Computed values

gas-phase reaction Hf(N(CH3)2)4 → Hf(N(CH3)2)3 + N(CH3)2
functional: r²SCAN-D4//PBE0-D3(BJ)
remark: not checked against measurements
heat of reaction, ΔH, at 298 K: 362.4 kJ/mol

gas-phase silylation Co(tmeda)Cl2 + Si2H6 → Co(tmeda)(SiH3)Cl + SiH3Cl, tmeda: tetramethylethylenediamine
functional: PW6B95-D3(BJ)//ωB97X-D3(BJ)
remark: not checked against measurements
reaction enthalpy ΔHr (298 K): 62.6 kJ/mol

gas-phase ligand-exchange reaction MoF6 + AlH(CH3)2 → MoHF5 + Al(CH3)2F
functional: PBE0-D3(BJ)//ωB97X-D3(BJ)
remark: not checked against measurements
reaction enthalpy ΔHr (298 K): -76.6 kJ/mol

the gas-phase reaction AlEt3 + HF → AlEt2F + C2H6
functional: r²SCAN-D4//PBE0-D3(BJ)
ΔrH(298 K): -208.4 kJ/mol

gas-phase reaction MoOCl4 + SiF(OSiH3)3 → MoOCl3F + SiCl(OSiH3)3, second reactant: a molecular model of a fluoride; surface modeled: silica
functional: r²SCAN-D4//ωB97X-D3(BJ)
remark: not checked against measurements
reaction enthalpy ΔHr (298 K): 34.2 kJ/mol

the gas-phase reaction Co(Me-amd)2 → CoH(Me-amd) + CH3NC(CH3)NCH2, Me-amd: N,N'-dimethylacetamidinate
functional: optB88-vdW//PBE0-D3(BJ)
remark: not checked against measurements; a ground state's spin is unsure
heat of reaction, ΔH, at 298 K: 249.6 kJ/mol

the gas-phase reaction Si(CH3)3(N(CH3)2) + Si(OH)3(Si(OH)3) → Si(CH3)3(Si(OH)3) + Si(OH)3(N(CH3)2), second reactant: a molecular model of an oxygen vacancy, which is an Si-Si bond; surface modeled: silica
functional: PW6B95-D3(BJ)//ωB97X-D3(BJ)
remark: not checked against measurements
reaction enthalpy ΔHr (298 K): -18.7 kJ/mol

gas-phase ligand exchange Ir(acac)(CO)2 + Al(CH3)3 → Ir(CH3)(CO)2 + Al(acac)(CH3)2, acac: acetylacetonate
functional: PBE0-D3(BJ)//ωB97X-D3(BJ)
remark: not checked against measurements
reaction enthalpy ΔHr (298 K): -26.4 kJ/mol

gas-phase silylation Ir(acac)(cod) + SiH4 → Ir(SiH3)(cod) + Hacac, Hacac: acetylacetone (enol), acac: acetylacetonate, cod: 1,5-cyclooctadiene
functional: r²SCAN-D4//ωB97X-D3(BJ)
remark: not checked against measurements
reaction enthalpy ΔHr (298 K): 161.9 kJ/mol

gas-phase reaction GeCp2 + H2O → GeCp(OH) + CpH
functional: PBE0-D3(BJ)
remark: not checked against measurements
ΔrH(298 K): 6.3 kJ/mol
reaction entropy at a temperature of 298 K and a pressure of 1 bar: 13 J/(mol K)

gas-phase reaction Nb((CH3)3CN)(N(CH3)2)3 → Nb(N(CH3)2)3 + (CH3)3CN
functional: CCSD(T)//PBE0-D3(BJ)
remark: not checked against measurements; a species has a lower, rearranged form
heat of reaction, ΔH, at 298 K: 569.9 kJ/mol

gas-phase reaction SrCp2 + H2O → SrCp(OH) + CpH
functional: PBE0-D3(BJ)
remark: not checked against measurements
ΔrH(298 K): 69.5 kJ/mol
reaction entropy at a temperature of 298 K and a pressure of 1 bar: 15 J/(mol K)

gas-phase reaction Ti(OtBu)4 + H2 → TiH(OtBu)3 + tBuOH
functional: PBE0-D3(BJ)
remark: not checked against measurements
ΔrH(298 K): 141.1 kJ/mol
reaction entropy at a temperature of 298 K and a pressure of 1 bar: 58 J/(mol K)

gas-phase reaction Rh(MeCp)(chd) → Rh(chd) + MeCp, chd: 1,3-cyclohexadiene
functional: r²SCAN-D4//PBE0-D3(BJ)
remark: not checked against measurements; a structure keeps a stray imaginary mode
heat of reaction, ΔH, at 298 K: 436.6 kJ/mol

gas-phase ligand-exchange reaction Co(CH2CHCH2)(CO)3 + Zn(C2H5)2 → Co(C2H5)(CO)3 + Zn(CH2CHCH2)(C2H5)
functional: ωB97M-V//ωB97X-D3(BJ)
remark: not checked against measurements
reaction enthalpy ΔHr (298 K): 80.5 kJ/mol
reaction Gibbs energy ΔrG at 100 °C and 1 bar: 75.0 kJ/mol
reaction Gibbs energy ΔrG at 200 °C and 1 bar: 73.6 kJ/mol
reaction Gibbs energy ΔrG at 300 °C and 1 bar: 72.2 kJ/mol
reaction Gibbs energy ΔrG at 400 °C and 1 bar: 70.8 kJ/mol

gas-phase reaction Hf(N(CH3)2)4 → HfH(N(CH3)2)3 + CH3NCH2
functional: r²SCAN-D4//PBE0-D3(BJ)
remark: not checked against measurements
heat of reaction, ΔH, at 298 K: 192.2 kJ/mol